ordered In0.75Ga0.25S [P3m1]; rev-vdW-DF2; harmonic mean of the directional hole effective masses 0.246 m_0
Sr2ZrAu3Sb4 [P-4m2], keeping the Sr2ZrPd3Sb4 lattice; HSE; computed band gap Eg 0.00 eV
BaSr2AlO4F [I4/mcm]; PBEsol+D3(BJ); conduction-band effective mass 0.37 m_0
Zr2TiS4Se2 [Cm]; r2SCAN+D3(BJ); volume 22.5 A^3/atom
Fe2Co3Ga [P-3m1]; MACE-MPA-0 (machine-learned potential) (remark: without LO-TO splitting); highest-frequency Γ mode without LO–TO splitting 253 cm⁻¹
KVCl6 [F-43m], uniaxial [111] strain of +1%; HSE (remark: doubtful); conduction-band effective mass 2.26 m_0
TaNi3 [Pm-3m]; PET-OMat-S (machine-learned potential); GH 56.02 GPa; E_Hill 154.6 GPa; second-order elastic constant C11 271.8 GPa; second-order elastic constant C12 185.6 GPa; second-order elastic constant C44 66.77 GPa; Voigt-Reuss-Hill Poisson ratio ν_VRH 0.380
Mg3Zn3S4Se2 [P3m1], uniaxial [1-100] strain of -1%; r²SCAN; volume 22.1 A^3/atom
Sr4CaS5 [I4/mmm]; GGA-PBEsol; lowest optical phonon frequency at Γ (imaginary shown as negative) 53.75 cm⁻¹; mean clamped-ion dielectric constant 4.934; direction-averaged n(0) 2.221; optical birefringence (extraordinary minus ordinary) 0.001
Ga2Sn4BiAs [Aem2], biaxially strained by +2.4% in the (001) plane; GGA-PBEsol; density of states within about 0.4 eV of the Fermi energy 0.185 states/eV per atom; E(ε) − E(0) 6.152 meV per atom; mean in-plane stress σ∥ (positive = tensile) 1.280 GPa
Y3Co2Sn3 [C2/m]; r²SCAN; volume 22.3 A^3/atom
ordered Cd2Mn3Te0.5S1.5Se3 [Pm]; GGA-PBEsol; ⟨d⟩ from the Mn site to its 4 NNs 2.519 Å
FePtPdNi [P2/m]; EAM (force field); incompressibility 193 GPa
MgBe4SSe4 [R3m], +3% biaxial strain parallel to (10-10), zero out-of-plane strain; r²SCAN; avg. NN distance rNN 2.267 Å; min. Mg–1NN distance 2.478 Å; maximum distance from Mg to its first-shell neighbors 2.657 Å
Eu3HgSTe3 [R3m]; SCAN+rVV10; net magnetization 2.62 μB per atom
RuAl2 [I4/mmm], uniaxial [110] strain of +2%; GGA-PBEsol; reflectance R at λ = 589 nm 44.58 %; optical constant n at 589 nm 4.840; optical extinction coefficient at a wavelength of 589 nm 0.908; optical constant n at 193 nm 2.107; optical extinction coefficient at a wavelength of 193 nm 2.952